Simulation summary

[PBEsol+SOC] intermetallic ScCoAl2 (P4/mmm) (remark: doubtful: it includes the strain energy of another functional's geometry): alloy formation enthalpy from the Pm-3m parent compounds ScAl and CoAl = 200.8 meV per atom
[PBEsol+SOC] intermetallic ScCo3Al4 (Im-3m) (remark: doubtful: it includes the strain energy of another functional's geometry): alloy formation enthalpy from the Pm-3m parent compounds ScAl and CoAl = 353.2 meV per atom
[LDA] intermetallic Sc3CoAl4 (Im-3m) (remark: doubtful: the cell and its end members may not have kept one structure): alloy formation enthalpy from the Pm-3m parent compounds ScAl and CoAl = 265.5 meV per atom